crystal; case; method; remark; ¹¹⁵In nuclear quadrupole coupling constant (C_Q) [MHz]; electric field gradient asymmetry parameter
amorphous-phase InGaZnO4; "In atom (bonded to 5 O; 3.69 Å from the defect) at interstitial H (charge -1; as H on metal; nearest metals Ga at 1.6 Å, Zn at 2.0 Å, Ga at 2.8 Å, In at 3.0 Å and Ga at 3.3 Å)"; r²SCAN; "such values missed their lab check, which had only other elements; a learned potential made the glass; usually not the lowest form at this charge; includes a lasting rearrangement of the glass"; -165; 0.59